| Compound | Functional | Remark | Result | measured |
|---|---|---|---|---|
| Zr$_2$Si/ZnS(110) stack | r²SCAN with HSE06 band edges | this method failed its lab check | φ$_{Bn}$ 0.98 eV; φ$_{Bp}$ 2.38 eV | - |
| ScSb(100) [Fm-3m] deposited on InN(11-20) [P6$_3$mc] | r²SCAN+rVV10 with HSE06 band edges | this method failed a lab check: a barrier's change between two metals on one substrate | φ$_{Bn}$ -0.93 eV; φ$_{Bp}$ 1.61 eV | - |
| Mo/Si(110) stack | r²SCAN with HSE06 band edges | - | φ$_{Bn}$ 0.43 eV; φ$_{Bp}$ 0.68 eV | Mo on Si: Schottky barrier for electrons = 0.68 eV (n-type, typical value), Schottky barrier for holes = 0.42 eV (p-type diffused guard ring, heavily doped) |
| CoSi(110) [P2$_1$3] deposited on Lu$_2$WO$_6$(001) [P2/c] | r²SCAN+rVV10 with HSE06 band edges | this method failed a lab check: a barrier's change between two metals on one substrate | φ$_{Bn}$ 0.87 eV; φ$_{Bp}$ 3.87 eV | - |
| amorphous Al$_{0.5}$Ta$_{0.5}$O$_{1.22}$N$_{0.52}$/4H-SiC interface | r²SCAN with hybrid band edges | a learned potential made the glass; this method failed a lab check: barrier for electrons | electron tunneling barrier -0.135 eV | - |
| W/H-terminated diamond(001) stack | r²SCAN with HSE06 band edges | this method failed its lab check | φ$_{Bn}$ 4.52 eV; φ$_{Bp}$ 0.78 eV | - |
| amorphous Ga$_{0.9}$Hf$_{0.1}$O$_{1.13}$N$_{0.28}$/In$_2$AsP interface | r²SCAN with hybrid band edges | a learned potential made the glass; this method failed its lab check | electron tunneling barrier 1.243 eV; hole tunneling barrier 1.94 eV | - |
| Cr$_2$AlC(0001) [P6$_3$/mmc] deposited on CuGaTe$_2$(110) [I-42d] | r²SCAN+rVV10 with HSE06 band edges | this method failed a lab check: a barrier's change between two metals on one substrate | φ$_{Bn}$ 0.46 eV; φ$_{Bp}$ 0.74 eV | - |